compound  symmetry  case  functional  remark  result
(111) Co3Ni surface  Pm-3m  d_slab = 8.0 Å  PBEsol  -  work function Φ 5.22 eV
(001) NbNiAs surface  Pnma  d_slab = 14.4 Å  SevenNet-l3i5 (machine-learned potential)  -  surface formation energy 1.40 J/m2
ZrPtIn2  P4/mmm  -  PET-OMat-S (machine-learned potential)  -  cell volume per atom 20.2 A^3/atom
BaSrSiO4  P21/m  neutral O vacancy (site 2 of 3), 56-atom supercell, referenced to the pure elements  r2SCAN+D4  -  E_f 6.30 eV
LaAu6  C2/c  neutral La-on-Au antisite (site 2 of 3), 28-atom supercell, Au-rich conditions  LDA  doubtful: it includes the strain energy of another functional's geometry  E_f 1.43 eV
(100) Zr6MoRh surface  I4/mmm  d_slab = 9.3 Å  PET-OMAD-S (machine-learned potential)  -  surface formation energy 1.56 J/m2
MoFe2Al  Fm-3m  -  PET-OMat-S (machine-learned potential)  not the ground state  formation energy -0.19 eV/atom
WMoS2Te2  R3m  substitutional Bi on the Mo site, sublattice concentration 1/4  LDA  doubtful  total spin moment per cell 0.001 Bohr magnetons; highest spin moment of any atom 0.000 Bohr magnetons